indium gallium aluminum nitride InGaAlN3 (P3m1), neutral aluminum on the gallium site, 24-atom cell
functional: PBE0@PBE
calculated max. energy gap near E_F: 2.686 eV
calculated occupied-unoccupied gap: 2.686 eV

Ti2In3 intermetallic (P4/m), (100)-oriented surface, 10.1 Å film
functional: LDA
electronic DOS in a window of about ±0.2 eV centered on the Fermi energy: 0.944 states/eV per atom

scandium indium gallium nitride ScIn3GaN5 (R3m)
functional: AM05
directionally averaged hole effective mass (harmonic mean): 0.545 m_e

calcium ruthenium rhodium carbide CaRuRhC2 (I-4m2), (100)-oriented surface, 7.4 Å film
functional: HSE06
electronic DOS in a window of about ±0.2 eV centered on the Fermi energy: 0.186 states/eV per atom